Formula & Space group & Case & experimental value & Theory & Remark & Result \\
\hline
BaNiO3 (barium nickel oxide) & P63mc, hexagonal & (0001) in-plane biaxial strain of +2%, no out-of-plane cell relaxation & - & DFT-PBEsol & doubtful & mean high-frequency relative permittivity 6.160; direction-averaged n(0) 2.482 \\
pyrochlore Hf$_{2}$Lu$_{2}$O$_{7}$ & - & - & - & DFT-r2SCAN & - & mean high-frequency relative permittivity 4.279; direction-averaged n(0) 2.069; birefringence (n$_{e}$ − n$_{o}$) 0.000 \\
rock-salt CaTe & No. 225 & 1.5 GPa & - & DFT-r2SCAN & - & mean high-frequency relative permittivity 5.992; direction-averaged n(0) 2.448; birefringence (n$_{e}$ − n$_{o}$) 0.000 \\
HgCs$_{2}$Po$_{2}$ & No. 12 & - & - & DFT-PBEsol & doubtful & mean high-frequency relative permittivity 5.986; direction-averaged n(0) 2.447 \\
Ca$_{2}$Ba$_{2}$Li$_{4}$Sb$_{3}$As & No. 8 & - & - & DFT-PBEsol & doubtful: it relaxed to a cell whose proportions differ from the given one's by over 8% & mean high-frequency relative permittivity 10.87; direction-averaged n(0) 3.298 \\
3C-SiC & - & - & electronic permittivity = 6.52 (3C, index squared extrapolated to zero photon energy, refractive index extrapolation), refractive index = 2.64 (β (zincblende)); SiC (phase not stated): size of the birefringence = 0.043 (single crystal, at 589 nm) & DFT-PBEsol & - & mean high-frequency relative permittivity 7.069; direction-averaged n(0) 2.659; birefringence (n$_{e}$ − n$_{o}$) 0.000 \\
CsIBr$_{6}$ & No. 166 & with the lattice vectors of CsICl$_{6}$ & - & DFT-PBEsol & doubtful & mean high-frequency relative permittivity 11.84; direction-averaged n(0) 3.440 \\
RbHS & No. 63 & optimized at 3 GPa from a Cmcm starting geometry & - & DFT (LDA) & - & mean high-frequency relative permittivity 3.373; direction-averaged n(0) 1.837 \\
InGaAl2P4 & Cm & - & - & r²SCAN+D3(BJ) & - & mean high-frequency relative permittivity 8.353; direction-averaged n(0) 2.890 \\
Ag$_{4}$Cl$_{3}$Br & No. 121 & -1.5% axial strain in the [001] direction & - & DFT-r2SCAN & - & mean high-frequency relative permittivity 3.639; direction-averaged n(0) 1.908 \\
Ga$_{2}$CaSiN$_{4}$ & No. 121 & 12 GPa & - & AM05 & - & mean high-frequency relative permittivity 5.799; direction-averaged n(0) 2.408; birefringence (n$_{e}$ − n$_{o}$) -0.074 \\
lanthanum yttrium molybdenum nitride LaYMo$_{2}$N$_{6}$ & No. 38 & biaxial ε$_{∥}$ = -0.75%, (010) plane & - & DFT-PBEsol & doubtful & mean high-frequency relative permittivity 9.955; direction-averaged n(0) 3.155 \\
AlIn$_{4}$P$_{4}$As & No. 44 & - & - & DFT-PBEsol & doubtful & mean high-frequency relative permittivity 11.07; direction-averaged n(0) 3.327 \\
GaAsS3Se & P1 & - & - & DFT-PBEsol & - & mean high-frequency relative permittivity 7.240; direction-averaged n(0) 2.691 \\
SnGeSi$_{4}$ & No. 119 & - & - & HLE16 & doubtful & mean high-frequency relative permittivity 12.37; direction-averaged n(0) 3.517 \\
CdMgSi$_{2}$SbP$_{3}$ & No. 1 & - & - & DFT-r2SCAN & - & mean high-frequency relative permittivity 9.835; direction-averaged n(0) 3.136 \\